- TiIr₄Zn₂Ga (space group P4/mmm): r²SCAN mean interband ε2 from 800 to 2500 nm 15
- Bi₄AuTe₇ (space group P3̄m1): r²SCAN+rVV10 mean interband ε2 from 800 to 2500 nm 22
- SrNiPdSn₂ (space group I4̄m2): r²SCAN mean interband ε2 from 800 to 2500 nm 17
- Nb₂CuGa₃ (space group P6₃/mmc): r²SCAN mean interband ε2 from 800 to 2500 nm 36
- ScNi₆Si₄ (space group P6̄m2): r²SCAN mean interband ε2 from 800 to 2500 nm 33
- Cu: r²SCAN mean interband ε2 from 800 to 2500 nm 0.01
- La2Pt4B (space group P21/m): r²SCAN mean interband ε2 from 800 to 2500 nm 35
- Hf3CuBi (space group C2/m): r²SCAN mean interband ε2 from 800 to 2500 nm 32
- Zr₅In₂Ge₂ (space group Cmce): r²SCAN mean interband ε2 from 800 to 2500 nm 31
- Sc₂AuAl (space group P4/mmm): r²SCAN mean interband ε2 from 800 to 2500 nm 29
- Sc₄GaSe₂S (space group P2/m): r²SCAN mean interband ε2 from 800 to 2500 nm 17
- NiPdNbTe₃ (space group P2₁/m): r²SCAN+rVV10 mean interband ε2 from 800 to 2500 nm 15
- Ca₅Mg₄Zn (space group P4/mmm): r²SCAN mean interband ε2 from 800 to 2500 nm 8.5
- ZrRhZn₂ (space group Pmmn): r²SCAN mean interband ε2 from 800 to 2500 nm 19
- Ag₄Au₄Te (space group I4/mmm): r²SCAN mean interband ε2 from 800 to 2500 nm 40
- Rh₅B₄ (space group P6₃/mmc): r²SCAN mean interband ε2 from 800 to 2500 nm 20